Calculated properties

| crystal | symmetry | system | theory | remark | result | expt. |
|---|---|---|---|---|---|---|
| IrSn | P-3m1, No. 164 | Ir-site Sb (Sb_{Ir}), 1 of 18 replaced | HSE06 | - | electronic density of states near the Fermi level (within about 0.4 eV) 0.313 states/eV per atom | - |
| AsP | P21/m | sheet, 1 layer | r²SCAN+D3(BJ) | - | average nearest-neighbour interatomic distance 2.319 angstrom; separation of the outermost nuclei along the surface normal 1.436 angstrom; unit-cell edge length a 3.405 angstrom; b-axis lattice constant 5.918 angstrom | - |
| BaVSn2F8 | P-1, No. 2 | (110) surface plane, 10.4 Å slab | HSE06 | doubtful: the run may have ended in a false, metastable or unconverged electronic or spin state | E_vac − E_F 3.54 eV | - |
| Mn4RhCo3 | I4/mmm, No. 139 | neutral Co vacancy (V_{Co}) (site 1 of 2), 32-atom supercell, elemental reference states | r²SCAN+rVV10 | - | E_form 1.67 eV | - |
| WMo2Ru5 | Fmm2, No. 42 | - | r²SCAN | - | elastic Debye temperature θ_D 465.3 K | - |
| RhAsP | P21/c, No. 14 | (010) surface plane, 11.8 Å slab | SCAN+rVV10 | doubtful: the gap is so narrow that the bands may be crossed or inverted | computed bandgap 0.03 eV | - |
| HfFe2Ge | Fm-3m, No. 225 | - | PBEsol | - | Voigt–Reuss–Hill shear modulus 112.8 GPa; Hill Young's modulus E_H 288.5 GPa; single-crystal elastic constant C11 378.0 GPa; single-crystal elastic constant C12 136.5 GPa; single-crystal elastic constant C44 107.8 GPa; Poisson's ratio (Voigt–Reuss–Hill average) 0.278 | - |
| YTi2Rh2 | I4/mmm | - | optB88-vdW | - | electronic density of states near the Fermi level (within about 0.4 eV) 0.916 states/eV per atom | - |
| Y7CoIrTe2 | Cm | - | MACE-MPA-0 (machine-learned potential) | - | volume per atom 26.7 A^3/atom | - |
| PuIr3B2 | P6/mmm, No. 191 | Ir-site Pd (Pd_{Ir}), 1 of 18 replaced | HSE06 | doubtful: it includes the strain energy of another functional's geometry | substitution energy E_sub -0.90 eV | - |
| chromium dinitride | P63/mmc, No. 194 | Cr-site vanadium, 1 of 18 replaced | r²SCAN | - | unit-cell edge length a 2.718 angstrom; lattice parameter c 7.330 angstrom; avg. dopant–NN distance (6 neighbors) 1.970 angstrom; per-atom volume change ΔV/V_0 0.442 % | - |
| silver aluminum disulfide | P3m1, No. 156 | Ag-site Hg (Hg_{Ag}), 1 of 9 replaced | HSE06 | - | computed width of the largest electronic gap close to E_F 1.363 eV; computed energy gap between occupied and unoccupied states 0.000 eV | undoped AgAlS2 (chalcopyrite, I-42d): band gap 3.13 eV |
| PuCu2Si2 | I4/mmm, No. 139 | (100) surface plane, 7.9 Å slab | r²SCAN | not the ground state; doubtful: the cell isn't fully relaxed | surface energy γ 1.72 J m⁻² | - |
| niobium metal | P63/mmc, No. 194 | - | PBEsol | - | electronic density of states near the Fermi level (within about 0.4 eV) 0.843 states/eV per atom | - |
| NbMoS4 | Cm, No. 8 | 2D form, 1L | rev-vdW-DF2 | - | ΔH_f -1.03 eV/atom | - |
| Au3NbTe4 | P-43m, No. 215 | Te-site Bi (Bi_{Te}), 1 of 16 replaced | r²SCAN-L | - | computed width of the largest electronic gap close to E_F 0.914 eV; computed energy gap between occupied and unoccupied states 0.000 eV | - |
| Ca2CdI6 | C2/m, No. 12 | 2D form, 2-layer-thick film | LDA | - | IP 6.78 eV | - |
| CaMg5Se6 | C2/m, No. 12 | neutral Mg vacancy (V_{Mg}) (site 3 of 3), 36-atom supercell, elemental reference states | MACE-MPA-0 (machine-learned potential) | - | E_form 3.27 eV | - |
| NbIrCo4 | F-43m, No. 216 | neutral C interstitial (C_{i}), 24-site supercell | HSE06 | doubtful: the run may have ended in a false, metastable or unconverged electronic or spin state | electronic density of states near the Fermi level (within about 0.4 eV) 0.355 states/eV per atom; degree of spin polarisation around E_F -36.74 %; total magnetization of the cell 31.28 Bohr magnetons; highest spin moment of any atom 2.210 Bohr magnetons | - |
| ordered Hg0.75Zn0.25Se0.5Te0.5 | Pm, No. 6 | - | B3LYP | doubtful | computed width of the largest electronic gap close to E_F 0.487 eV; computed energy gap between occupied and unoccupied states 0.487 eV | - |
| SnPt2SSe5 | P3m1, No. 156 | neutral Pt vacancy (V_{Pt}) (next to 3 S and 3 Se), 36-atom supercell, elemental reference states | HSE06+D3(BJ) | doubtful: it includes the strain energy of another functional's geometry | E_form 5.46 eV | - |
| ordered Mg0.4Cd0.6S0.8Te0.2 | R3m, No. 160 | (11-20) surface plane, 6.3 Å slab | r²SCAN+rVV10 | - | IP 5.94 eV | - |
| SrGaN | P4/nmm, No. 129 | - | PET-OMAD-S (machine-learned potential) | - | single-crystal elastic constant C44 31.55 GPa; Poisson's ratio (Voigt–Reuss–Hill average) 0.262; polycrystalline P-wave velocity 4.792 km/s; isotropic aggregate V_S 2.720 km/s; elastic Debye temperature θ_D 342.8 K | - |
| monoclinic tungsten diphosphide | - | W-site vanadium, 1 of 12 replaced | r²SCAN | - | substitution energy E_sub -0.88 eV | - |
| La4AuBr5 | C2/m | I substituting for Br (site 2 of 3), 1 in 15 | r²SCAN | - | electronic density of states near the Fermi level (within about 0.4 eV) 0.598 states/eV per atom | - |
| Zn2OSe | I-42d, No. 122 | (110) surface plane, 3.6 Å slab | HSE06 | - | average nearest-neighbour interatomic distance 2.013 angstrom; vertical distance between the film's topmost and bottommost nuclei 2.866 angstrom; minimum nearest-neighbour distance 1.889 angstrom | - |
| NaCl-type indium monotelluride | - | - | MS1 | - | electronic density of states near the Fermi level (within about 0.4 eV) 0.432 states/eV per atom | - |
| Rb4IrO4 | C2/m, No. 12 | (010) surface plane, 12.9 Å slab | PBEsol | doubtful: two programs disagree under PBEsol | surface energy γ 0.55 J m⁻² | - |
| HfZr6N7 | C2/m, No. 12 | neutral antisite Hf on the Zr sublattice (Hf_{Zr}) (site 3 of 3), 28-atom supercell, elemental reference states | r²SCAN | - | E_form 0.12 eV | - |
| MgIr2O6 | P42/mnm, No. 136 | (001) surface plane, 9.3 Å slab | PBEsol | - | electronic density of states near the Fermi level (within about 0.2 eV) 0.683 states/eV per atom | - |
| Ca5Zn4Ge | P4/mmm, No. 123 | (110) surface plane, 10.1 Å slab | HSE06 | - | E_vac − E_F 3.14 eV | - |
| 6R-tantalum(IV) sulfide | R3m, No. 160 | Ta-site Fe (Fe_{Ta}) (site 1 of 2), 1 of 8 replaced | TM | doubtful: it includes the strain energy of another functional's geometry | substitution energy E_sub 1.94 eV | - |